Simulation summary

We ran PBEsol+DMFT on a neutral Sb-on-Rh antisite (4-fold site) in La2MnRh3Sb4 (P-4m2) (30-atom cell) and found that its maximum long-time d-shell magnetic moment in the paramagnetic phase is 3.428 μB and its highest instantaneous on-site magnetic moment of the d electrons is 3.582 μB.
We ran SevenNet-0+D3(BJ) (machine-learned potential) on CsBr₂ (I4/mmm) and found that its atomic volume is 43.8 A^3/atom.